{"compound": "Hf2ZrTi2N5", "space_group": "Cm, no. 8", "system": "+2.4% biaxial strain in the (010) plane, other dimensions held", "method": "PBE", "density of states within about 0.2 eV of the Fermi level [states/eV per atom]": 0.420, "mean in-plane stress, positive in tension [GPa]": 13.04}
{"compound": "TlBiSSe", "space_group": "P4/mmm", "method": "PBE+D3(BJ)", "remark": "doubtful", "density of states within about 0.2 eV of the Fermi level [states/eV per atom]": 0.411, "mean Fermi velocity [10⁵ m/s]": 4.265}
{"compound": "Mn3IrN", "space_group": "Pm-3m, no. 221", "system": "-0.5% biaxial strain in the (001) plane", "method": "LAK", "remark": "doubtful", "density of states within about 0.2 eV of the Fermi level [states/eV per atom]": 1.245}
{"compound": "GeSe", "space_group": "F-43m, no. 216", "method": "LDA", "density of states within about 0.2 eV of the Fermi level [states/eV per atom]": 0.287, "mean Fermi velocity [10⁵ m/s]": 4.637, "energy relative to the Pnma structure [meV/atom]": 341.9}
{"compound": "FeTaP2I2", "space_group": "P-6m2, no. 187", "method": "LDA", "density of states within about 0.2 eV of the Fermi level [states/eV per atom]": 0.645, "spin polarisation near the Fermi level [%]": -16.62, "largest spin moment on one atom [μB]": 0.944}
{"compound": "LuNi5", "space_group": "P6/mmm", "system": "+1% uniaxial strain along [1-100]", "method": "PBEsol", "density of states within about 0.2 eV of the Fermi level [states/eV per atom]": 1.055, "spin polarisation near the Fermi level [%]": -34.75, "largest spin moment on one atom [μB]": 0.379}
{"compound": "CdHgBiCl", "space_group": "P3m1, no. 156", "system": "at 0.5 GPa", "method": "PBE", "density of states within about 0.2 eV of the Fermi level [states/eV per atom]": 0.258}
{"compound": "NbTi3Si3Ge", "space_group": "Pm, no. 6", "system": "-1% uniaxial strain along [100]", "method": "PBEsol", "density of states within about 0.2 eV of the Fermi level [states/eV per atom]": 0.580, "energy relative to the unstrained cell [meV/atom]": 0.605, "uniaxial stress, positive in tension [GPa]": -1.325}
{"compound": "Pb2SiC", "space_group": "P-6m2, no. 187", "method": "MS2", "density of states within about 0.2 eV of the Fermi level [states/eV per atom]": 0.654}
{"compound": "Pd3NiGe4", "space_group": "Pm, no. 6", "system": "at 10 GPa", "method": "PBE", "density of states within about 0.2 eV of the Fermi level [states/eV per atom]": 0.280}
{"compound": "AuCd", "space_group": "P-6m2, no. 187", "method": "r2SCAN", "density of states within about 0.2 eV of the Fermi level [states/eV per atom]": 0.292, "shear modulus (Hill average) [GPa]": 18.04, "Young's modulus (Hill average) [GPa]": 50.54, "elastic constant C11 [GPa]": 85.99, "elastic constant C12 [GPa]": 71.30, "elastic constant C13 [GPa]": 100.0}
{"compound": "MoReTe4", "space_group": "P-6m2, no. 187", "method": "LDA", "density of states within about 0.2 eV of the Fermi level [states/eV per atom]": 0.642, "largest spin moment on one atom [μB]": 0.000}